DFT results

Q: What does HSE06-D3(BJ)//r2SCAN+rVV10 give for the reaction [C2H3O2]* + AlMe2(OiPr) → Me* + [C2H3O2]AlMe(OiPr) (AlMe2(OiPr) = isopropoxodimethylaluminium) at a full inhibitor layer of acetic acid (bound by AcOH + OH* → C2H3O2* + H2O; 3.4 per nm²), less one molecule per cell, on amorphous SiO2 surface with an OH density of 4.1 nm⁻² (surface cell area 1.45 nm²) (remark: not checked against measurements; a higher saddle may lie on the way; an unconfirmed saddle; one patch of a glass that a learned potential made; the slab has a lower form)?
A: The transition-state energy relative to the separated reactants is 0.23 eV and the activation energy from the adsorbed state is 1.61 eV.

Q: What does PBE0-D3(BJ)//ωB97X-D3(BJ) give for gaseous AlF3(NHMe2) (name: (dimethylamine)trifluoroaluminium) (remark: not checked against measurements; the ion is at best metastable)?
A: The VDE of the anionic complex of weakly interacting fragments is 2.60 eV.

Task: estimate the DLPNO-CCSD(T)/CBS//B3LYP-D4 plus ωB97M-V/SMD solvation result for the reaction in which H2O2 in water oxidizes the indium–phosphorus bond of the InP model cluster In(OH)2(H2O)-PH2 (3 extra explicit H2O, [etchant] = 1 M, multistep oxidation pathway) (remark: this method missed its lab check; includes the metal's uptake of water; the metal may hold too few waters).
Answer: ΔG(separated reactants → reactant complex) at 25 °C -5.4 kJ/mol, Gibbs energy of the first transition state relative to the separated reactants (P-O forms, O-O breaks and 2 H transfers, 25 °C) 93.3 kJ/mol, Gibbs energy of the first intermediate relative to the separated reactants (with the bond whole and no new group other than water on the metal after the oxidant has split, 25 °C) -291.6 kJ/mol, Gibbs energy of the second intermediate relative to the separated reactants (with the bond whole and no new group other than water on the metal after the oxidant has split, 25 °C) -325.6 kJ/mol, G(TS3, In-O forming) − G(separated reactants) at 25 °C -310.2 kJ/mol and Gibbs energy of the third intermediate relative to the separated reactants (with the bond whole and a new group other than water on the metal after the oxidant has split, 25 °C) -326.2 kJ/mol

Task: estimate the rev-vdW-DF2 result for the reaction Rh(C2H4)2(Cp)* → Rh(C2H4)2* + (Cp)* on Rh(111) precovered with 12.7 H per nm² (supercell area of 1.57 nm²) (remark: this method missed its lab check on clean surfaces' barriers; DFT didn't follow the whole path; the saddle is mainly another motion than the bond's breaking).
Answer: energy barrier for the surface reaction from the adsorbed initial state 0.48 eV

Task: estimate the HSE06 result for Ti at an interstitial site in ordered Sc0.125Al0.875N in Cm (chemically ordered alloy, elemental reservoirs (Δμi = 0 for all species)) (remark: a lower state may be missing; a hybrid suits this metal reservoir poorly; not checked against measurements).
Answer: formation energy E_f of the defect with charge 0 for a Fermi level at the top of the valence band 6.47 eV and formation energy E_f of the defect with charge -3 for a Fermi level at the top of the valence band 21.85 eV

Task: estimate the optB86b-vdW result for the polar AbA BcB configuration of parallel bilayer WS2 (biaxially strained by -1%, stacking written from the bottom layer up, anion sites capitalized) (remark: not checked against measurements; sensitive to the choice of valence shells).
Answer: interlayer distance between facing atomic planes 3.084 Å

Task: estimate the r2SCAN+rVV10 result for the band of the Si-H stretch of SiH2 bonded to two Si (the lower in wavenumber of 2 such; one mode per cell) at the reacting site before the step Cl* + H* → HCl(g) (with one atom from each of two neighbouring top atoms that aren't dimerised (SiH-Cl and SiH-H); each site atom also has an outer H) on otherwise H-covered Si(001)-2×1 (2.4 nm² cell) (remark: not checked against measurements; this method's intensities are noisy on Si and Ge, and weak ones by twofold or more).
Answer: infrared band strength per cell for out-of-plane polarisation 2.7 km/mol

Q: What does DD-r2SCAN give for Ru on the Ga site in zinc blende gallium phosphide in F-43m (M_tot = 1 μ_B at q = 0, M_tot = 2 μ_B at q = -1) (remark: the spin is unsure; such barriers missed their lab check, and real ones can be far lower)?
A: The electron capture barrier from Marcus theory (initial charge state 0) is 0.78 eV and the Marcus barrier for hole capture in charge state -1 is 2.03 eV.

Task: estimate the scalar-relativistic r2SCAN result for a single gas-phase pair of neutral Ga and Ag atoms (collision treated classically, repulsive wall only, lowest state found, as a function of relative translational energy) (remark: not checked against measurements).
Answer: cross section for momentum transfer at an energy of 100 eV 4.39 Å², cross section for momentum transfer at an energy of 300 eV 2.82 Å², cross section for momentum transfer at an energy of 1000 eV 1.52 Å² and cross section for momentum transfer at an energy of 3000 eV 0.813 Å²

Q: What does HSE06 on r2SCAN geometries give for a Ga atom (bonded to 4 O; 3.91 Å from the defect) at interstitial H (charge +1; as a hydroxyl; nearest metals Ga at 2.4 Å, Ga at 2.5 Å, Ga at 2.6 Å, Ga at 2.7 Å and Ga at 3.2 Å) in amorphous Ga2O3 (remark: such values missed their lab check; a learned potential made the glass)?
A: The ⁷¹Ga quadrupole coupling C_Q (eQV_zz/h) is 33.2 MHz.

Task: estimate the unimolecular rate theory on PBE0-D3(BJ) result for gaseous SiH3Br (10 Pa in a N2 background of 100 Pa) (remark: the same calculation in ωB97M-V missed its lab check on main-group rates).
Answer: log10 of the summed rate of all one-step unimolecular decomposition pathways in s⁻¹ at 100 °C -21.4, log10 of the summed rate of all one-step unimolecular decomposition pathways in s⁻¹ at 200 °C -14.3, log10 of the summed rate of all one-step unimolecular decomposition pathways in s⁻¹ at 300 °C -9.7, log10 of the summed rate of all one-step unimolecular decomposition pathways in s⁻¹ at 400 °C -6.5 and T(k_tot = 0.01 s⁻¹) for one-step unimolecular decomposition 630 °C

Task: estimate the PBEsol result for calcium- and hafnium-codoped wurtzite AlN, with 8.33% and 8.33% of cation sites occupied, respectively (unstressed, one Al40Ca4Hf4N48 SQS, uniform polarity inversion across the flat-layer hexagonal state) (remark: the same calculation in r2SCAN+rVV10 missed its lab check; real films switch at far lower fields).
Answer: homogeneous-switching coercive field from the path's steepest slope, forward 19.9 MV/cm and intrinsic switching field from the maximum slope of the energy path, backward 18.0 MV/cm

Q: What does optB88-vdW//rev-vdW-DF2 give for TiCpCl3 adsorbed on Si-terminated TiSi(210) (axes b < c < a) (remark: the same calculation in rev-vdW-DF2 missed its lab check)?
A: The adsorption energy (negative values indicate binding) is -2.16 eV and the ΔE_form (ref. Ti(s), CH4(g), HCl(g), H2(g)) is -1.26 eV.

Task: estimate the optB88-vdW//r2SCAN+rVV10 result for the reaction Ru(dmbd)(CO)3 → RuC9H10O3* (in which its C bonds to the surface's N; Ru(dmbd)(CO)3 = tricarbonyl(2,3-dimethylbutadiene)ruthenium) on clean TiN (100) facet (surface cell area 1.16 nm²) (remark: not checked against measurements).
Answer: final-state energy with products adsorbed, relative to reactants at infinite separation -1.19 eV

Q: What does harmonic transition-state theory on rev-vdW-DF2 give for the reaction MoO(H2O)N* → MoON* + H2O* on Mo/N-terminated β-Mo2N(001) (remark: this method missed its lab check on barriers)?
A: The log10 k_fwd (s⁻¹) at 200 °C is 7.0, the log10 k_fwd (s⁻¹) at 300 °C is 8.1, the log10 k_fwd (s⁻¹) at 400 °C is 8.8 and the base-10 logarithm of the per-site reverse rate constant in s⁻¹ at 300 °C and unit coverages is 9.7.

Q: What does PBE0-D3(BJ)/SMD//B3LYP-D4 give for the aqueous cleavage of the Ge-O bond of Ge(OH)3-OSiH3 (a cluster model of SiGe's oxide) by H2O2 (keeping its O-O bond) (associative pathway, 3 additional explicit waters, etchant concentration 1 mol/L) (remark: this method missed its lab check)?
A: The Gibbs free energy barrier at 25 °C (largest rise from the reactants or any preceding minimum) is 70.1 kJ/mol and the common logarithm of the transition-state theory (TST) rate per bond per second in 1 molar etchant at 25 °C is 0.5.